Computed values

r²SCAN+rVV10 predicts that 2H-MoS2 [P63/mmc] has an electron eff. mass (ab plane) of 0.66 m₀ and an electron effective mass me* along the c direction of 0.72 m₀. In the lab, MoS2 (P63/mmc) shows an electron mass of 0.85 m_e (approximate, electron-doped surface layer, density of order 1e13 cm-2, ARPES). r²SCAN+rVV10 predicts that K₂Fe₂SeS₃ [#1] has an electron effective mass in a direction tilted 4 degrees from the a axis of 2.2 m₀, an electron effective mass me* at 20° to [011] of 8.4 m₀ and an electron effective mass me* at 6° to [011̄] of 14 m₀. r²SCAN+rVV10 predicts that ZnSb [#14] has an electron effective mass in a direction tilted 9 degrees from the a axis of 0.079 m₀, a me* along b of 0.097 m₀ and an effective electron mass at 9° to the ab-plane normal of 0.18 m₀. In the lab, ZnSb (Pbca) shows an electron mass of 0.15 m_e (density-of-states). r²SCAN+U predicts that Ni15Ti4O24 [P-3m1] has an electron eff. mass (ab plane) of 2.7 m₀. r²SCAN+rVV10 predicts that K₂PbS₂ [#14] has an electron effective mass me* along the c direction of 0.43 m₀, a me* along b of 0.82 m₀ and a me* (⊥ bc) of 2.4 m₀. DFT (r2SCAN) gives ordered Rb₀.₆Li₀.₄F [#139] an electron eff. mass (ab plane) of 0.52 m₀ and an electron effective mass me* along the c direction of 0.76 m₀. r²SCAN+rVV10 predicts that K₃Ag₃MgBr₈ [#166] has an electron eff. mass (ab plane) of 0.32 m₀ and an electron effective mass me* along the c direction of 0.36 m₀. r²SCAN+rVV10 predicts that C₁₄H₁₈Br₂HgN₂ [#2] has an electron effective mass in a direction tilted 4 degrees from the a axis of 1.3 m₀, an effective electron mass along a direction 19° from [010] of 2.5 m₀ and an effective electron mass at 9° to the ab-plane normal of 11 m₀.